Task: estimate the r2SCAN meta-GGA result for monoclinic La3Zn8Ga3 (space group C2/m, #12).
Answer: La 5d contribution to N(EF) in states per eV per La atom 0.76, La 4f contribution to N(EF) in states per eV per La atom 0.094, Zn 3d contribution to N(EF) in states per eV per Zn atom 0.008, Ga 4s contribution to N(EF) in states per eV per Ga atom 0.030 and Ga 4p contribution to N(EF) in states per eV per Ga atom 0.28

Task: estimate the r2SCAN meta-GGA result for orthorhombic ScMnFe (space group Imma, #74).
Answer: shear modulus G 48.8 GPa, Young's modulus (Y) 120 GPa, Poisson coefficient 0.23, crystal density 5.55 g cm⁻³, K 73.8 GPa and universal anisotropy index A^U 0.35

Task: estimate the r2SCAN meta-GGA result for cubic YRhGa3 (space group Pm-3m, #221).
Answer: ε2^inter(0.5 eV) 63, ε2^inter(0.75 eV) 33, ε2^inter(1 eV) 27, ε2^inter(1.25 eV) 24, ε2^inter(1.5 eV) 24 and ε2^inter(2 eV) 20

Task: estimate the r2SCAN+U result for trigonal AgMgCrCl6 (space group P-31c, #163).
Answer: average electron effective mass 4.20 m₀

Q: What does r2SCAN meta-GGA give for tetragonal Ti4Nb4Rh (space group I4/mmm, #139)?
A: The atomic volume is 16.8 Å3/atom.

Task: estimate the r2SCAN meta-GGA result for hexagonal PdGe (space group P6_3/mmc, #194).
Answer: ε2^inter(0.5 eV) 34, ε2^inter(0.75 eV) 30, ε2^inter(1 eV) 29, ε2^inter(1.25 eV) 22, ε2^inter(1.5 eV) 15 and ε2^inter(2 eV) 11

Task: estimate the r2SCAN with spin–orbit coupling result for hexagonal ordered Na0.5Li0.5O (space group P6_3/mmc, #194).
Answer: valence-band spin splitting 0.00 meV, valence-band spin-splitting coefficient α 0.00 eV Å, conduction-electron spin splitting 0.00 meV and CB spin-splitting coefficient α 0.00 eV Å

Q: What does r2SCAN with spin–orbit coupling give for orthorhombic Th2Se5 (space group Pbcn, #60)?
A: The valence-band spin splitting is 0.00 meV, the valence-band spin-splitting coefficient α is 0.00 eV Å, the conduction-electron spin splitting is 0.00 meV and the CB spin-splitting coefficient α is 0.00 eV Å.

Task: estimate the r2SCAN meta-GGA result for MgRhPtAl (space group F-43m).
Answer: average Bader volume per Mg atom 4.7 Å³, average Bader volume per Rh atom 21.1 Å³, average Bader volume per Pt atom 25.3 Å³ and average Bader volume per Al atom 5.6 Å³

Q: What does r2SCAN meta-GGA give for CaLa2RuC4 (space group C2/m)?
A: The elastic constant C46 is 10.2 GPa.

Q: What does r2SCAN meta-GGA give for triclinic SrHf7O15 (space group P-1, #2)?
A: The enthalpy of formation is -3.70 eV/atom.

Q: What does r2SCAN+U give for monoclinic Tl3CeF6 (space group P2_1/c, #14)?
A: The site-projected magnetic moment of Ce is 0.93 μ_B.